Calculated properties

| Compound | Space group | Theory | Result |
|---|---|---|---|
| YCrO4 | P21/c | r2SCAN+U | DOS effective mass m_d* of the conduction band 7.2 m_e; CB effective density of states at room temperature 4.8e+20 cm⁻³; energy separation to the next conduction band of the same spin 0.00 eV; energy of the opposite-spin conduction band minimum above the CBM 0.91 eV; m_h* 3.7 m_e; hole DOS mass m_dh 5.6 m_e |
| La2PdN2 | I4/mmm | r2SCAN meta-GGA | La 5d PDOS per atom integrated over occupied states 1.5; occupied La 5d band centre relative to the VBM -2.19 eV; La 4f PDOS per atom integrated over occupied states 0.2; occupied La 4f band centre relative to the VBM -1.57 eV; Pd 4d PDOS per atom integrated over occupied states 9.0; occupied Pd 4d band centre relative to the VBM -2.57 eV |
| Pd5AlSi | P4/mmm | r2SCAN meta-GGA | B_0 181 GPa |
| Tl2Pb2OsO6 | C2/m | r2SCAN meta-GGA | distance between the nearest osmium and oxygen atoms 1.94 Å; distance between the nearest lead and oxygen atoms 2.37 Å; distance between the nearest thallium and oxygen atoms 2.56 Å |